RPBE + transition-state theory with a kT/h prefactor predicts that an O vacancy near the interface of orthorhombic Hf<sub>0.5</sub>Zr<sub>0.5</sub>O<sub>2</sub>(100) on amorphous SiO<sub>2</sub> (5.0 Å into the amorphous SiO2 from interface 1, total charge 0, reaction: Si-Si + HF → Si-F + H-Si) (remark: one path at one site in one model; may include a change elsewhere in the stack; not checked against measurements) has a base-10 logarithm of the zero-point-corrected forward rate in s⁻¹ at 125 °C of -4.3, a base-10 logarithm of the zero-point-corrected forward rate in s⁻¹ at 400 °C of 2.9, a decadic logarithm of the ZPVE-corrected rate constant of the reverse reaction in s⁻¹ at 125 °C of -22.1 and a decadic logarithm of the ZPVE-corrected rate constant of the reverse reaction in s⁻¹ at 400 °C of -7.5.
HISS + transition-state theory with a kT/h prefactor gives a Si3≡Si• dangling bond near the HfSiO<sub>4</sub>/Si(001) interface (0.6 Å into the Si from interface 1, the upper (001) face of Si against HfSiO4, total charge 0, reaction: Si-H → bare Si + H on a nearby anion) (remark: one path at one site in one model; the same calculation in HSE06 missed its lab check) a base-10 logarithm of the zero-point-corrected forward rate in s⁻¹ at 125 °C of -13.3 and a base-10 logarithm of the zero-point-corrected forward rate in s⁻¹ at 400 °C of -2.4.
HSE06 + transition-state theory with a kT/h prefactor predicts that V_O near the SiO<sub>2</sub>/Si<sub>0.5</sub>Ge<sub>0.5</sub>(001) interface, Si<sub>0.5</sub>Ge<sub>0.5</sub> strained to Si (0.9 Å into the Si0.5Ge0.5 from interface 1, total charge 0, reaction: among the atoms of Si-Si + NH3, a step that breaks N-H and forms Si-H) (remark: one path at one site in one model; a more direct path may be much lower; not checked against measurements) has a base-10 logarithm of the zero-point-corrected forward rate in s⁻¹ at 125 °C of 9.7, a base-10 logarithm of the zero-point-corrected forward rate in s⁻¹ at 400 °C of 11.2, a decadic logarithm of the ZPVE-corrected rate constant of the reverse reaction in s⁻¹ at 125 °C of 3.4 and a decadic logarithm of the ZPVE-corrected rate constant of the reverse reaction in s⁻¹ at 400 °C of 7.5.
r2SCAN + transition-state theory with a kT/h prefactor gives a Si dangling bond back-bonded to three O atoms near the SiO<sub>2</sub>/Si(001) interface (3.1 Å into the amorphous SiO2 from interface 1, total charge 0, reaction: Si• + HCl → Si-Cl + H) (remark: one path at one site in one model; not checked against measurements) a base-10 logarithm of the zero-point-corrected forward rate in s⁻¹ at 125 °C of 8.5, a base-10 logarithm of the zero-point-corrected forward rate in s⁻¹ at 400 °C of 10.5, a decadic logarithm of the ZPVE-corrected rate constant of the reverse reaction in s⁻¹ at 125 °C of 2.5 and a decadic logarithm of the ZPVE-corrected rate constant of the reverse reaction in s⁻¹ at 400 °C of 7.0.
HISS + transition-state theory with a kT/h prefactor gives a Ge dangling bond (backed by two Si and one Ge) near the interface of SiO2 on relaxed Si0.25Ge0.75(001) (1.4 Å into the Si0.25Ge0.75 from interface 1, total charge 0, reaction: Ge• + HCl → Ge-Cl + H) (remark: one path at one site in one model; the released atom ends up bonded, not free; not checked against measurements) a base-10 logarithm of the zero-point-corrected forward rate in s⁻¹ at 125 °C of 0.6, a base-10 logarithm of the zero-point-corrected forward rate in s⁻¹ at 400 °C of 5.9, a decadic logarithm of the ZPVE-corrected rate constant of the reverse reaction in s⁻¹ at 125 °C of -1.2 and a decadic logarithm of the ZPVE-corrected rate constant of the reverse reaction in s⁻¹ at 400 °C of 4.8.
r2SCAN + transition-state theory with a kT/h prefactor gives a Si dangling bond (backed by one Ge, one O and one Si) near the interface of HfO2/SiO2 on Si0.5Ge0.5(001) strained to Si (0.7 Å into the Si0.5Ge0.5 from interface 1, the upper (001) face of Si0.5Ge0.5 against SiO2, total charge 0, reaction: among the atoms of Si• + H2S, a step that breaks Ge-Si, Hf-S and S-H and forms Si-H and Si-S) (remark: one path at one site in one model; a more direct path may be much lower; not checked against measurements) a base-10 logarithm of the zero-point-corrected forward rate in s⁻¹ at 125 °C of -9.8, a base-10 logarithm of the zero-point-corrected forward rate in s⁻¹ at 400 °C of -0.3, a decadic logarithm of the ZPVE-corrected rate constant of the reverse reaction in s⁻¹ at 125 °C of -9.4 and a decadic logarithm of the ZPVE-corrected rate constant of the reverse reaction in s⁻¹ at 400 °C of -0.1.